Simulation summary

crystal & functional & remark & upper-limit log10 k (k in s⁻¹) at 300 °C with 100 Pa of N2 as bath gas \\
\hline
gas-phase reaction CH3NHCHCH2 → CH3NCHCH2 + H & a collision-limit estimate on ωB97M(2)//PBE0-D3(BJ) with Lindemann falloff & not checked against measurements & -16.4 \\
gas-phase reaction WOCl3 → WCl3 + O & a collision-limit estimate on ωB97M(2)//PBE0-D3(BJ) with Lindemann falloff & not checked against measurements & -46.2 \\
gas-phase reaction HCl → Cl + H & a collision-limit estimate on PBE0-D3(BJ) with Lindemann falloff & not checked against measurements & -31.2 \\
gas-phase reaction AlH2Cp → AlHCp + H & a collision-limit estimate on CCSD(T)//PBE0-D3(BJ) with Lindemann falloff & not checked against measurements & -13.7 \\